Calculated properties

Crystal & Space group & Theory & Result \\
\hline
wurtsalt ZnZrN2 & P3m1 & Boltzmann equation in r2SCAN & fractional contribution of intermode tunnelling to κ$_{ph}$ at T = 300 K from the phonon Boltzmann equation in r2SCAN 3.02 %; ratio of maximum to minimum directional lattice thermal conductivity at 300 K from the Boltzmann transport equation with the r2SCAN functional 1.12; 300 K lattice thermal conductivity (LTC) in the lowest-κ direction from r2SCAN Boltzmann transport calculations 7.34 W/(m K); r2SCAN Boltzmann-equation mean phonon linewidth relative to frequency at 300 K 3.41 %; r2SCAN direction-averaged lattice thermal conductivity κ$_{L}$ at 300 K 7.9 W/(m K) \\
InCu$_{3}$ & P6$_{3}$/mmc & G0W0 from r2SCAN & G0W0 quasiparticle lifetime of electrons 2 eV above the Fermi level 13.8 fs; λ$_{IMFP}$ of electrons at an energy of 2 eV (G0W0) 15.1 nm; λ$_{IMFP}$ of electrons at an energy of 5 eV (G0W0) 4.2 nm; hot-hole lifetime at 2 eV (G0W0) 19.2 fs; hot-hole inelastic mean free path λ$_{h}$ at 2 eV from one-shot GW 3.1 nm \\
Sc8C2N3 & C2/m & r2SCAN with the coupling to phonons & electronic heat capacity coefficient γ$_{el}$ (r2SCAN functional) 11.24 mJ/(mol K²) \\
AlYCO & P6$_{3}$mc & r2SCAN+rVV10 & calculated band gap E$_{g}$ 1.66 eV \\